{"compound": "ZrHfSiP", "space_group": "R3m, no. 160", "method": "PBEsol", "C13 [GPa]": 127.8, "C33 [GPa]": 197.7, "C44 [GPa]": 110.8, "Drude ħω_p (rms average over x, y and z) [eV]": 3.616, "Drude ħω_p (ab-plane component) [eV]": 3.291, "free-carrier plasma energy in the c direction [eV]": 4.190}
{"compound": "BiNaF4", "space_group": "I4_1/amd, no. 141", "method": "r2SCAN", "static relative permittivity": 24.5}